Simulation summary

| Compound | Space group | Functional | Density [g/cc] | E_coh [eV atom⁻¹] | Density of states at the Fermi level [per eV per atom] |
|---|---|---|---|---|---|
| Nb2Si | Pnma | r²SCAN | 7.18 | 6.49 | 0.349 |